First-principles data

[GGA-PBEsol] Mg3GeBr3 (space group Pm-3m), (211) surface: E_surf = 0.2 J/m^2